First-principles data

We ran r2SCAN on intermetallic RuCuZn₂ in Cmcm and found that its volume is 13 Å³ per atom.
When the (101) surface of titanium aluminum nitride Ti₆Al₂N in I4/mmm is calculated with r2SCAN, the work function φ is 4.2 eV.
We ran r2SCAN on NiRhAl2 in P4/mmm and found that its magnetic moment per atom is 0.0 μB per atom.
We ran PBEsol+DMFT at 600 K with a fixed double counting, paramagnetic on intermetallic V₉Cr₃Ni₄ in P4₂/mmc and found that its DMFT gap in the paramagnetic phase is 0.0 eV, its DMFT mass enhancement is 1.50, its γ_DMFT per f.u. is 116.8 mJ/(mol K²), its maximum instantaneous local moment along a single axis (DMFT) is 2.20 μB and its maximum persistent local moment μ_loc (one Cartesian component, paramagnetic DMFT) is 0.84 μB.
We ran r2SCAN+U on orthorhombic perovskite CaVO₃ and found that its formation energy from the elements is -2.9 eV per atom.
When the bismuth copper nickel oxide BiCuNi₂O₆ in P1̄ is calculated with r2SCAN+U+rVV10, the calculated band gap is 0.1 eV.
We ran r2SCAN on the zinc gallium tin nitride ZnGa₂SnN₄ in Pna2₁ and found that its ρ is 6.38 g/cm3, its E_hull (compound itself excluded from the hull) is 9 meV per atom and its atomization energy per atom is 4.06 eV per atom.
We ran r2SCAN on Sc3N in P6322 and found that its compression modulus is 92 GPa.
When Ni2HfZrS6 in C2/m (no spin) is calculated with r2SCAN+rVV10, the calculated band gap is 0.0 eV.
We ran r2SCAN+rVV10 on NaCl-type indium(III) arsenide (no spin) and found that its formation energy from the elements is -0.2 eV per atom. Experiment gives InAs (F-43m) a formation enthalpy of -58.6 kJ/mol (298 K).
When the (100) surface of intermetallic LiCdBi in Pnma is calculated with r2SCAN+rVV10, the surface energy is 0.3 J/m2.
We ran r2SCAN on ferrous orthosilicate in I4̄2d and found that its site magnetic moment (max.) is 3.29 μB, its magnetization is 0.00 T and its ferromagnetic stabilization energy relative to the lowest competing magnetic order is -11 meV per magnetic atom. Experiment gives Fe2SiO4 (fayalite, Pnma) an ordered moment of 3.83 μB (for Fe, 35 K, M2 site, neutron diffraction).
When intermetallic NiPt in Pmma is calculated with r2SCAN, the modulus of elasticity in shear is 85 GPa and the Young's modulus E is 226 GPa.
When MgSc2Te4 in Fd-3m is calculated with r2SCAN+rVV10, the magnetic moment per atom is 0.0 μB per atom.
When the hafnium telluride Hf₂₅Te₅₂ in P3̄ is calculated with rev-vdW-DF2, the formation energy from the elements is -0.8 eV per atom.
We ran r2SCAN on the copper scandium oxide CuSc₃O₅ in P2₁/m and found that its magnetic moment per atom is 0.0 μB per atom.
We ran r2SCAN on the (114) surface of intermetallic WPt₃ in I4/mmm and found that its work function φ is 4.9 eV.
We ran r2SCAN on ordered In₀.₅Al₁.₅O₃ in P4₂/mcm and found that its magnetic moment per atom is 0.0 μB per atom.
We ran r2SCAN+rVV10 on Sn₂Ge₂Sb₅ in R3̄m and found that its volume is 28 Å³ per atom.
When the cobalt rhodium silicide Co₃RhSi₂ in R3̄m is calculated with r2SCAN, the volume is 12 Å³ per atom.
We ran r2SCAN+U on Cr₂O₃(PO₄) in P1 and found that its volume is 14 Å³ per atom.
We ran r2SCAN+U on pyrochlore Y₂Mn₂O₇ and found that its calculated band gap is 1.7 eV.
When the lanthanum niobium oxide La₂NbO₅ in C2/m (no spin) is calculated with r2SCAN, the volume is 16 Å³ per atom.
When the scandium platinum carbide Sc₃PtC₄ in Immm is calculated with r2SCAN, the magnetic moment per atom is 0.0 μB per atom.
We ran HSE06 on the sodium lanthanum rhenium oxide NaLaRe₂O₆ in Pmc2₁ and found that its formation energy from the elements is -2.0 eV per atom.
When CdGa6GeAs8 in F-43m is calculated with HSE06 with spin-orbit coupling, the SOC-included electronic gap at the HSE06 level is 0.00 eV and the signed inversion gap at the HSE06 level (positive if normal, negative if inverted) is -0.31 eV.
When Cu(OH)Br in P2₁/c is calculated with HSE06+D3, the site magnetic moment (max.) is 0.73 μB, the magnetization is 0.00 T and the ferromagnetic stabilization energy relative to the lowest competing magnetic order is -9 meV per magnetic atom.
When ZnNi₂GeO₅ in C2/m is calculated with r2SCAN+U, the formation energy from the elements is -1.6 eV per atom.
We ran r2SCAN on AlSi₄C₄N in R3m and found that its calculated band gap is 2.2 eV.
We ran r2SCAN on the (210) surface of Cr5Si3 in F222 and found that its surface energy is 1.9 J/m2.
We ran r2SCAN+U+rVV10 on the nickel tungsten oxide NiW₂O₇ in P1 and found that its formation energy from the elements is -1.9 eV per atom.
When CaV4CoInSi in Cmcm is calculated with r2SCAN, the ρ is 5.42 g/cm3, the E_hull (compound itself excluded from the hull) is 72 meV per atom, the atomization energy per atom is 4.44 eV per atom and the density of states at the Fermi level is 0.78 per eV per atom.